Calculated properties

crystal, space group, method, remark, result
CaAg2Te2, #164, PET-OMAD-S+D3(BJ) (machine-learned potential), without LO-TO splitting, highest phonon wavenumber at q = 0 (without LO–TO splitting) 189 cm^-1
Ba2TlTaO6, #225, PBEsol, -, static dielectric constant 57.5